Computed values

Within r2SCAN, Si at the (10$\bar{1}$2)[1$\bar{2}$10] symmetric tilt grain boundary of hcp Ru (on a Ru site at a distance of 1.9 Å from the grain boundary plane, 1 solute atom per 0.69 nm² of boundary) (remark: this method missed its lab check) is found to have an energy of the segregated solute minus that of the solute on a substitutional site in bulk Ru of -0.39 eV.